Computed values

Task: estimate the PBEsol result for CsHgN3O6 (R3) (-1.5% biaxial strain in the (0001) plane).
Answer: E_strained − E_unstrained 1.069 meV/atom and mean in-plane normal stress in the tension-positive convention -0.603 GPa